DFT results

ordered Sn₀.₅Ge₀.₅O₂ in P2₁/c, #14 | r²SCAN | shear modulus 118 GPa | Young's modulus 301 GPa
Ta9S5 in P4/nmm | r²SCAN | shear modulus 53 GPa | Young's modulus 128 GPa
Al1 Br6 Y1 in P-1, #2 | r²SCAN | shear modulus 4 GPa | Young's modulus 9 GPa
ordered TiGe₀.₅Si₁.₅ in Pmma, #51 | r²SCAN | shear modulus 105 GPa | Young's modulus 248 GPa
O9 Si4 Sr1 in C2/m, #12 | r²SCAN | shear modulus 36 GPa | Young's modulus 84 GPa
Ge1 I1 Sb1 Te2 in R-3m, #166 | r²SCAN | shear modulus 12 GPa | Young's modulus 29 GPa
In3GaS6 in I41/amd | r²SCAN | shear modulus 27 GPa | Young's modulus 70 GPa
Ba3ZnV4(PO4)8 in P1 | r²SCAN+U | shear modulus 41 GPa | Young's modulus 100 GPa